First-principles data

Compound & Space group & Method & Result \\
\hline
InNb4Te4Se4 & R3m & r2SCAN+rVV10 & energy above hull 20 meV/atom; cohesive energy 4.65 eV/atom; density 6.35 g/cm³; formation energy with spin-orbit coupling -0.760 eV/atom \\
CsLiNpCl₆ & #163 & r2SCAN+U & energy above hull 11 meV/atom; density 3.15 g/cm³ \\